DFT results

Formula  System  Functional  Remark  Result
bilayer of WSSe (S-W-Se from the bottom) in AbA AbA stacking  anion positions in capital letters, lowest atomic plane first  HSE06-D3(BJ) on r²SCAN+rVV10 geometries  not checked against measurements  out-of-plane potential difference (top minus bottom, in vacuum) 1464.6 mV
gaseous Si(CH2tBu)Cl3⁻  doublet, anion of: trichloro(neopentyl)silane  ωB97X-D3(BJ)  -  zero-point energy 4.219 eV
methylated amorphous SiO2 with 2.8 Si-CH3/nm² and 1.4 OH/nm² (model of SiOCH)  benzoic acid adsorbed, cell footprint 1.45 nm²  ωB97M-V//r²SCAN+rVV10  not checked against measurements; one patch of a glass that a learned potential made; the slab may have a lower form  molecular adsorption energy, E(surface + molecule) − E(surface) − E(molecule) -0.91 eV
polar orthorhombic (Pca21) ZrO2 with Al on 12.5% of the cation sites, Si on 6.25% of the cation sites and compensating vacancies on 3.12% of the O sites  stress-free, one quasi-random Zr26Al4Si2O62 cell, uniform polarization reversal through the tetragonal structure  r²SCAN+rVV10  not checked against measurements; the polar phase is strongly distorted; the tetragonal structure is distorted; the reversed state isn't stable  barrier to reach the tetragonal phase 6.1 meV per formula unit